First-principles data

DFT-r2SCAN predicts that InP [F-43m] (under uniaxial strain perpendicular to (111), in-plane lattice parameters fixed) has a length of the most stretched In–P bond at 15% tensile strain of 2.920 Å and a length of the most stretched In–P bond at 18% tensile strain of 3.050 Å.